Calculated properties

compound  symmetry  case  method  remark  ΔV/V_0 [%]
GeSb6S10  R-3m  under 1 GPa pressure  r2SCAN+rVV10  -  -2.491
Hf3In2  R-3m  under 0.5 GPa pressure  r²SCAN  -  -0.439
AlB2N2P  P3m1  under 6 GPa pressure  HSE  -  -2.571
SO3  P-421c  at 2 GPa  r2SCAN+D3(BJ)  -  -7.741
Co3PtCu  R3m  under 2.5 GPa pressure  r²SCAN  -  -1.192
Mn6Si3Ge  R3m  at 6 GPa  GGA-PBEsol  -  -2.909
Ag5Li3  P4/mmm  under 6 GPa pressure  r²SCAN  -  -11.78
Rh3IrAl4  P4/mmm  under 2.5 GPa pressure  r²SCAN  -  -1.088
germanium disulphide  P42/nmc  under 4 GPa pressure  HSE06+D3  -  -12.32
BaAg2As2  I4/mmm  under 4 GPa pressure  r²SCAN  -  -5.399
YTaN2O  P4mm  at 10 GPa  HSE  -  -10.11
alpha-krypton(II) fluoride  -  under 0.5 GPa pressure  HSE06+D3  -  -4.678
AlAuB4  P6/mmm  at 6 GPa  r²SCAN  -  -3.223
LaAgTiO4  P4/nmm  under 3 GPa pressure  HSE  -  -2.144
CoCu  P-3m1  at 10 GPa  GGA-PBEsol  -  -4.466
titanium(IV) oxide  P63/mmc  under 6 GPa pressure  GGA-PBEsol  -  -5.451
Zr4Ir2Co  R-3m  under 16 GPa pressure  r²SCAN  -  -8.267
Ti3MoPd2  P-3m1  under 12 GPa pressure  r²SCAN  -  -5.839
CO2  P42/mnm  at 6 GPa  r2SCAN+rVV10  doubtful  -21.52
CuZrP2  P4/nmm  under 1.5 GPa pressure  r²SCAN  -  -1.035
cinnabar-type mercury(II) selenide  P3221  under 2 GPa pressure  r2SCAN+D3(BJ)  -  -6.174
ordered Sn2.5Si0.5C2  R3m  under 2 GPa pressure  r2SCAN+rVV10  -  -2.357
K3Ag3SbAs  R3m  under 3 GPa pressure  HSE  -  -10.18
PbMgS2  P3m1  under 8 GPa pressure  r²SCAN  -  -13.71
ordered Cd0.375Hg0.125Zn0.5Se  R3m  under 6 GPa pressure  r²SCAN  -  -8.363
lanthanum orthotantalate  I41/a  under 10 GPa pressure  r²SCAN  -  -7.281
C4Cl3CoO4Ge  R3  under 2 GPa pressure  r2SCAN+D3(BJ)  -  -11.99
Sn2PtS3Se3  P3m1  under 4.5 GPa pressure  HSE06+D3  -  -11.38
Ni8AuInSn2  P3m1  under 4 GPa pressure  r²SCAN  -  -2.365
Co5Al  P-62m  under 2 GPa pressure  GGA-PBEsol  -  -0.903
AgIn5  I4/mcm  at 2 GPa  r²SCAN  -  -3.713
Ag3Cu2NiIn2  R3m  at 15 GPa  r²SCAN  -  -9.595